Calculated properties

At the r2SCAN meta-GGA level, Mn2Al3 in P4_132 shows a first moment of the normalized manganese partial phonon density of states of 199 cm-1 and a first moment of the normalized aluminum partial phonon density of states of 262 cm-1. According to r2SCAN+rVV10, GaSiSe in R-3m has a first moment of the normalized gallium partial phonon density of states of 170 cm-1, a first moment of the normalized silicon partial phonon density of states of 341 cm-1 and a first moment of the normalized selenium partial phonon density of states of 152 cm-1. At the r2SCAN+rVV10 level, Mn2Ga2Se5 in P-3m1 shows a phonon band centre of 147 cm-1, a first-moment Debye temperature of 282 K, a largest phonon band gap of 51 cm-1, a zero-point energy of 27.3 meV atom⁻¹ and a specific heat at constant volume at 298 K of 0.332 J/(g K). According to r2SCAN meta-GGA, ScCo2Sn in Fm-3m has a first moment of the normalized scandium partial phonon density of states of 243 cm-1, a first moment of the normalized cobalt partial phonon density of states of 180 cm-1 and a first moment of the normalized tin partial phonon density of states of 149 cm-1. At the r2SCAN+U+rVV10 level, CdI2-type VI2 in P-3m1 shows a first moment of the normalized vanadium partial phonon density of states of 180 cm-1 and a first moment of the normalized iodine partial phonon density of states of 91 cm-1. According to r2SCAN+U, SrCo2Fe(PO4)3 in Imma has a first moment of the normalized strontium partial phonon density of states of 118 cm-1, a first moment of the normalized cobalt partial phonon density of states of 207 cm-1, a first moment of the normalized iron partial phonon density of states of 254 cm-1, a first moment of the normalized phosphorus partial phonon density of states of 637 cm-1 and a first moment of the normalized oxygen partial phonon density of states of 512 cm-1. According to r2SCAN+rVV10, RbAuBr3 in C2/m has a first moment of the normalized rubidium partial phonon density of states of 54 cm-1, a first moment of the normalized gold partial phonon density of states of 94 cm-1 and a first moment of the normalized bromine partial phonon density of states of 100 cm-1. According to r2SCAN meta-GGA, Na3SbO4 (sodium orthoantimonate) in P2/c has a first moment of the normalized sodium partial phonon density of states of 214 cm-1, a first moment of the normalized antimony partial phonon density of states of 231 cm-1 and a first moment of the normalized oxygen partial phonon density of states of 431 cm-1. At the r2SCAN+rVV10 level, K2MoO2S2 in C2/c shows a first moment of the normalized potassium partial phonon density of states of 119 cm-1, a first moment of the normalized molybdenum partial phonon density of states of 258 cm-1, a first moment of the normalized oxygen partial phonon density of states of 418 cm-1 and a first moment of the normalized sulfur partial phonon density of states of 221 cm-1. At the r2SCAN meta-GGA level, SrMgGe in P4/nmm shows a phonon band centre of 151 cm-1, a first-moment Debye temperature of 290 K, a largest phonon band gap of 15 cm-1, a zero-point energy of 28.1 meV atom⁻¹ and a specific heat at constant volume at 298 K of 0.385 J/(g K). According to r2SCAN meta-GGA, Sm2O2(CN2) in P-3m1 has a first moment of the normalized samarium partial phonon density of states of 147 cm-1, a first moment of the normalized carbon partial phonon density of states of 850 cm-1, a first moment of the normalized oxygen partial phonon density of states of 428 cm-1 and a first moment of the normalized nitrogen partial phonon density of states of 549 cm-1. According to r2SCAN+rVV10, MnTa2S6 in C2/m has a phonon band centre of 243 cm-1, a first-moment Debye temperature of 467 K, a largest phonon band gap of 0 cm-1, a zero-point energy of 45.3 meV atom⁻¹ and a specific heat at constant volume at 298 K of 0.324 J/(g K).